We ran r²SCAN on pyrochlore manganese pyroantimonate and found that its magnetization M is 0.00 μB per atom.
When spinel cobalt(II) orthosilicate is calculated with r²SCAN+U, the max. atomic moment is 2.62 Bohr magnetons, the magnetisation μ_0M is 1.03 T and the energy gain of the FM state over the most stable alternative spin configuration is 0.0 meV per magnetic atom. Measurements on Co2SiO4 (olivine, Pnma) find an ordered moment of 3.86 μB (single crystal, for Co, 2.5 K, Co1 site (0,0,0), total moment, single-crystal neutron diffraction).